Computed values

r2SCAN, harmonic run on IrSi2 [Fm-3m, #225] finished: lowest zone-centre optical mode frequency calculated with r2SCAN (negative if imaginary) = 267 cm⁻¹, max. phonon frequency at q = 0 (r2SCAN, without NAC) = 307 cm⁻¹, lowest cell-doubling phonon frequency (r2SCAN, negative if imaginary) = 55 cm⁻¹, phonon ω_min (r2SCAN, negative if imaginary, else 0) = 0 cm⁻¹, highest phonon frequency calculated with r2SCAN = 373 cm⁻¹, phonon DOS centroid (r2SCAN) = 236 cm⁻¹